Computed values

According to ωB97M-V/SMD//B3LYP-D4 with no outer waters, [Cu(H2P2O7)(H2O)5] (solvent: water) (octahedral, doublet, ligand bound by 1 phosphoryl O, protonated at phosphoryl O ×2; ligand, in any protonation state: pyrophosphate) has an IAO net charge q(Cu) of 1.45 e, a Σq_IAO over the H2P2O7 ligand of -1.63 e, an average IAO charge per water ligand of 0.04 e, a charge of the most positive hydrogen atom in the intrinsic atomic orbital basis of 0.439 e and an integrated spin density on Cu of 0.79.

At the CCSD(T)//PBE0-D3(BJ) level, the gas-phase reaction BiH2(OSiMe3) → BiH + SiMe3(OH) (remark: not checked against measurements; the products need a change of spin) shows a Δ‡H at 298 K (one step) of 154.2 kJ mol⁻¹.

According to HSE06 on r²SCAN geometries, an O atom (bonded to 1 In, 1 Ga and 1 Zn; 3.66 Å from the defect) at interstitial H (charge -1; as a hydroxyl; nearest metals Ga at 2.3 Å, In at 2.6 Å, Zn at 3.0 Å, Ga at 3.1 Å and In at 3.1 Å) in InGaZnO4 in a low-density amorphous state at 4.75 g/cm³ (remark: such values missed their lab check; a learned potential made the glass; metals trap two of the electrons, and in HSE06 such forms are almost never as stable as charge +1) has a ¹⁷O quadrupole coupling C_Q (eQV_zz/h) of 5.17 MHz.

According to RPBE//rev-vdW-DF2, an adlayer of CH2CHCH2 on Si-terminated IrSi(011) (axes b < a < c) (1.57 nm² cell) (remark: not checked against measurements; at best metastable in rev-vdW-DF2; a forced packing, past saturation) has an average formation energy per adsorbate with respect to CH4 and H2 gases, 8.3 adsorbates/nm² of 4.61 eV.